Calculated properties

According to PET-OMat-S (machine-learned potential), Cu4Ni2Sn3Sb3 (R32) has a transverse speed of sound in a polycrystal of 2.009 km/s and an elastic Debye temperature of 253.2 K.